Computed values

Fe8Ni (C2/m), (311) facet
functional: r2SCAN
work function: 4.9 eV

ferropseudobrookite (ferrous dititanate), (110) facet
functional: r2SCAN+U
adsorption energy of CO on a metal or metalloid ion: -0.42 eV

Al2CuMn (I4/mmm)
functional: r2SCAN
bulk modulus: 109 GPa

AlBCaO4 (Ccc2)
functional: r2SCAN
formation energy: -3.1 eV/atom